{"compound": "surface reaction Al(CH2CHCH2)(C2H5)_ads → Al(C2H5)_ads + CH2CHCH2_ads at the Al/Ni-terminated (110) surface of NiAl", "method": "optB88-vdW//rev-vdW-DF2", "remark": "this method puts whole depositions too far uphill", "reaction energy (each species adsorbed separately) [eV]": 0.14}
{"compound": "RuO* dissociation to Ru* and O* on the Ru(10-11) surface", "method": "RPBE//rev-vdW-DF2", "remark": "this method puts whole depositions too far uphill", "reaction energy (each species adsorbed separately) [eV]": -0.29}
{"compound": "F–H bond cleavage in adsorbed HF, leaving F* and H*, on TaSi2(10-12) with Si termination", "method": "optB88-vdW//rev-vdW-DF2", "remark": "not checked against measurements", "reaction energy (each species adsorbed separately) [eV]": -1.38}
{"compound": "reaction Ni(CH2CHCH2)(Cp)* + H* → Ni(CH2CHCH2)* + CpH* on Ni/Si-terminated NiSi(111)", "method": "optB88-vdW//rev-vdW-DF2", "remark": "this method puts whole depositions too far uphill", "reaction energy (each species adsorbed separately) [eV]": -1.82}
{"compound": "bare Cu(111) surface", "system": "reaction [C2H3O2]* + HfCp2Cl2 → Cl* + [C2H3O2]Hf(C5H5)2Cl* (HfCp2Cl2 = dichlorobis(cyclopentadienyl)hafnium) at a full inhibitor layer of acetic acid (bound by AcOH → C2H3O2* + ½ H2; 6.7 per nm²), 1.48 nm² cell", "method": "rev-vdW-DF2//r2SCAN+rVV10", "remark": "not checked against measurements; a surface atom is drawn up, over an unknown barrier", "reaction energy (from the separated reactants to the adsorbed products) [eV]": 0.71}
{"compound": "the reaction COH* → CO* + H* on Si-terminated NbSi2(10-12)", "method": "rev-vdW-DF2", "remark": "not checked against measurements", "reaction energy (each species adsorbed separately) [eV]": -0.93}
{"compound": "bond scission of adsorbed CCCHO that gives CHCC* and O* on rhodium (211)", "method": "r2SCAN+rVV10//rev-vdW-DF2", "remark": "not checked against measurements; the slab's lower magnetic state isn't used", "reaction energy (each species adsorbed separately) [eV]": -0.20}
{"compound": "bond scission of adsorbed CH3NCH2 that gives CH3NCH* and H* on molybdenum (321)", "method": "RPBE//rev-vdW-DF2", "remark": "not checked against measurements", "reaction energy (each species adsorbed separately) [eV]": -0.41}
{"compound": "amorphous Ta2O5 film surface with an areal OH density of 4.7/nm²", "system": "reaction O-H* + Hf(NMe2)4 → O-Hf(NMe2)3* + HNMe2 (Hf(NMe2)4 = tetrakis(dimethylamido)hafnium) at a full inhibitor layer of bis(dimethylamino)dimethylsilane (bound by SiMe2(NMe2)2 + H* → SiC4H12N* + C2H7N; 3.1 per nm²), less one molecule per cell,, 1.27 nm² cell", "method": "ωB97M-V//r2SCAN+rVV10", "remark": "not checked against measurements; one patch of a glass that a learned potential made; the slab has a lower form", "reaction energy (from the separated reactants to the adsorbed products) [eV]": -1.99, "reaction energy (from the separated reactants to the separated products) [eV]": -1.50}
{"compound": "amorphous Al2O3 with 7.2 OH per nm²", "system": "reaction O-H* + MoO2Cl2 → O-MoO2Cl* + HCl at a full inhibitor layer of butylamine (bound by BuNH2 + OH* → C4H10N* + H2O; 3.6 per nm²), 1.11 nm² cell", "method": "HSE06-D3(BJ)//r2SCAN+rVV10", "remark": "not checked against measurements; one patch of a glass that a learned potential made; the separated products may be too high; the slab has a lower form", "reaction energy (from the separated reactants to the separated products) [eV]": -0.53}
{"compound": "amorphous HfO2 film surface with an areal OH density of 6.7/nm²", "system": "reaction [C4H9S]* + Hf(MeCp)2Me2 → Me* + [C4H9S]Hf(MeCp)2Me (Hf(MeCp)2Me2 = dimethylbis(methylcyclopentadienyl)hafnium) at a full inhibitor layer of butanethiol (bound by BuSH + OH* → C4H9S* + H2O; 3.3 per nm²), 1.19 nm² cell", "method": "r2SCAN+rVV10", "remark": "not checked against measurements; in the adsorbed product the ligand only bridges to the surface; one patch of a glass that a learned potential made", "reaction energy (from the separated reactants to the adsorbed products) [eV]": 0.51}
{"compound": "*SiH3 → *SiH2 + *H on the Si/Ti-terminated Ti5Si3(0001) facet", "method": "r2SCAN+rVV10//rev-vdW-DF2", "remark": "not checked against measurements; run without spin, with rev-vdW-DF2's change with spin added; the program warned about an electronic state", "reaction energy (each species adsorbed separately) [eV]": -0.67}
{"compound": "elementary step NH3(ads) + I(ads) → NH2(ads) + HI(ads) on CsCl-type RuSi(110) with Ru/Si termination", "method": "RPBE//rev-vdW-DF2", "remark": "not checked against measurements", "reaction energy (each species adsorbed separately) [eV]": 1.76}
{"compound": "reaction Ta(N(CH3)2)4N* → Ta(N(CH3)2)4* + N* on N-terminated ε-TaN(10-11)", "method": "r2SCAN+rVV10//rev-vdW-DF2", "remark": "this method puts whole depositions too far uphill", "reaction energy (each species adsorbed separately) [eV]": 0.61}
{"compound": "model native oxide of Mo: a-MoO3, 4.1 OH nm⁻²", "system": "reaction O-H* + Hf(NMe2)4 → O-Hf(NMe2)3* + HNMe2 (Hf(NMe2)4 = tetrakis(dimethylamido)hafnium), 1.46 nm² cell", "method": "rev-vdW-DF2//r2SCAN+rVV10", "remark": "not checked against measurements; a structure isn't fully relaxed; its electronic state is in doubt; one patch of a glass that a learned potential made; the path was followed in a higher electronic state", "reaction energy (from the separated reactants to the adsorbed products) [eV]": -2.82, "desorption energy of the gaseous product [eV]": 1.23}
{"compound": "the reaction Co(Me-amd)* → Co* + Me-amd* on Al/Co-terminated CoAl(110)", "system": "Me-amd: N,N'-dimethylacetamidinate", "method": "optB88-vdW//rev-vdW-DF2", "remark": "this method puts whole depositions too far uphill; the program warned about an electronic state", "reaction energy (each species adsorbed separately) [eV]": -0.23}